First-principles data

We ran a search for hops corrected in HSE06 (with a learned potential, which alone relaxed some or all structures) on orthorhombic CsPbCl3 (Pnma) (ion: Cl, by: vacancy, directions: 3) and found that its activation energy for chlorine migration in all three dimensions by the vacancy mechanism, calculated with HSE06 is 0.27 eV.